First-principles data

Task: estimate the vdW-DF-cx result for Ag3BiSe4 (space group I-42m).
Answer: average volume per atom 28.8 A^3/atom

Q: What does PBEsol+DMFT give for cubic MoCo3 (space group Pm-3m, #221)?
A: The long-time d-shell moment in the paramagnet (maximum over sites) is 0.229 Bohr magnetons, the maximum short-time (τ = 0) d-shell moment is 1.762 Bohr magnetons and the quasiparticle mass renormalisation is 1.538.

Task: estimate the r2SCAN meta-GGA result for monoclinic NaBaAgSnTe2S2 (space group C2, #5).
Answer: average volume per atom 30.1 A^3/atom

Q: What does r2SCAN meta-GGA give for monoclinic Ta2Nb2W4B3C (space group Cm, #8)?
A: The DOS within ~0.4 eV of EF is 0.366 states/eV per atom, the max. Γ phonon freq. (computed cell) is 745.7 1/cm and the alloy formation enthalpy from the Pm parent compounds TaNbW2C2 and TaNbW2B2 is -0.657 meV atom⁻¹.